At the DFT-PBEsol level, monoclinic Ni2Pd7Te [No. 12] shows a D_calc of 11.37 g/cm^3, a decomposition energy (negative if stable) of 60 meV per atom and a DOS(E_F) of 1.22 per eV per atom.
According to DFT-r2SCAN, cubic ScTi3O6 [No. 206] has a D_calc of 4.29 g/cm^3, a decomposition energy (negative if stable) of 72 meV per atom, an atomisation energy per atom of 6.78 eV atom⁻¹ and a DOS(E_F) of 0.56 per eV per atom.
At the DFT-r2SCAN level, tetragonal AgCuTh2N2Te2 [No. 115] shows a D_calc of 8.95 g/cm^3 and an atomisation energy per atom of 5.40 eV atom⁻¹.
At the r²SCAN+U level, hexagonal Cu4Mn3FeIn8O20 [No. 187] shows a D_calc of 6.24 g/cm^3 and a decomposition energy (negative if stable) of 20 meV per atom.
According to DFT-r2SCAN, orthorhombic Sc2HfN [No. 20] has a D_calc of 6.59 g/cm^3, a decomposition energy (negative if stable) of 157 meV per atom, an atomisation energy per atom of 5.75 eV atom⁻¹ and a DOS(E_F) of 0.69 per eV per atom.
At the r²SCAN+U+rVV10 level, tetragonal FeSb2O4 [No. 135] shows a D_calc of 5.51 g/cm^3 and a decomposition energy (negative if stable) of -8 meV per atom. Measurements on it find a density of 5.53 g/cm³ (schafarzikite, single crystal).
At the r²SCAN+U level, cubic Al3MoO6 [No. 206] shows a D_calc of 4.66 g/cm^3 and a decomposition energy (negative if stable) of 81 meV per atom.
At the r²SCAN+U+rVV10 level, orthorhombic Bi2NiO5 [No. 33] shows a D_calc of 9.25 g/cm^3 and a decomposition energy (negative if stable) of 65 meV per atom.
At the DFT-r2SCAN level, Ge2C [C2/m] shows a D_calc of 4.42 g/cm^3, a decomposition energy (negative if stable) of 88 meV per atom, an atomisation energy per atom of 5.04 eV atom⁻¹ and a DOS(E_F) of 0.02 per eV per atom.
At the DFT-r2SCAN level, ScAl2N3 [Pmn21] shows a D_calc of 3.60 g/cm^3, a decomposition energy (negative if stable) of 57 meV per atom and an atomisation energy per atom of 6.02 eV atom⁻¹.
According to r²SCAN+rVV10, orthorhombic Sn3NbTe5 [No. 63] has a D_calc of 6.56 g/cm^3, a decomposition energy (negative if stable) of 292 meV per atom, an atomisation energy per atom of 3.38 eV atom⁻¹ and a DOS(E_F) of 0.39 per eV per atom.
At the r²SCAN+rVV10 level, monoclinic NiIn2Sb3 [No. 3] shows a D_calc of 6.34 g/cm^3, a decomposition energy (negative if stable) of 46 meV per atom and a DOS(E_F) of 0.20 per eV per atom.
At the r²SCAN+rVV10 level, MgBeTe2 [Pna21] shows a D_calc of 4.36 g/cm^3, a decomposition energy (negative if stable) of 37 meV per atom and an atomisation energy per atom of 3.39 eV atom⁻¹.
According to DFT-r2SCAN, monoclinic Ta2O2N [No. 5] has a D_calc of 11.66 g/cm^3, a decomposition energy (negative if stable) of 62 meV per atom, an atomisation energy per atom of 7.50 eV atom⁻¹ and a DOS(E_F) of 0.01 per eV per atom.
According to r²SCAN+U, monoclinic Mg7MnV2O10 [No. 12] has a D_calc of 4.20 g/cm^3 and a decomposition energy (negative if stable) of 23 meV per atom.
At the DFT-r2SCAN level, monoclinic In5W8O20 [No. 14] shows a D_calc of 8.97 g/cm^3, an atomisation energy per atom of 5.90 eV atom⁻¹ and a DOS(E_F) of 0.26 per eV per atom.
According to DFT-r2SCAN, tetragonal La2Fe3Sn5 [No. 128] has a D_calc of 7.55 g/cm^3, a decomposition energy (negative if stable) of 176 meV per atom, an atomisation energy per atom of 4.09 eV atom⁻¹ and a DOS(E_F) of 0.55 per eV per atom.
According to DFT-r2SCAN, Sr2InAlO5 [Pnma] has a D_calc of 5.05 g/cm^3 and an atomisation energy per atom of 5.41 eV atom⁻¹.
At the DFT-r2SCAN level, BaCo2NbN3 [P21/m] shows a D_calc of 6.70 g/cm^3, a decomposition energy (negative if stable) of 104 meV per atom, an atomisation energy per atom of 5.27 eV atom⁻¹ and a DOS(E_F) of 0.31 per eV per atom.
According to r²SCAN+rVV10, orthorhombic Pt3P4 [No. 29] has a D_calc of 10.58 g/cm^3, a decomposition energy (negative if stable) of 132 meV per atom, an atomisation energy per atom of 5.22 eV atom⁻¹ and a DOS(E_F) of 0.30 per eV per atom.
At the OFR2 level, cubic Cr4CH3 [No. 221] shows a D_calc of 6.30 g/cm^3 and a DOS(E_F) of 0.38 per eV per atom.
At the DFT-r2SCAN level, triclinic Cs40Na10CrAg9Bi20 [No. 2] shows a D_calc of 4.74 g/cm^3, a decomposition energy (negative if stable) of 11 meV per atom and an atomisation energy per atom of 1.87 eV atom⁻¹.
At the DFT-r2SCAN level, trigonal AlGe [No. 164] shows a D_calc of 3.45 g/cm^3, a decomposition energy (negative if stable) of 283 meV per atom, an atomisation energy per atom of 3.45 eV atom⁻¹ and a DOS(E_F) of 0.23 per eV per atom.
At the DFT-r2SCAN level, trigonal InMoO [No. 147] shows a D_calc of 7.53 g/cm^3, a decomposition energy (negative if stable) of 70 meV per atom, an atomisation energy per atom of 4.63 eV atom⁻¹ and a DOS(E_F) of 0.29 per eV per atom.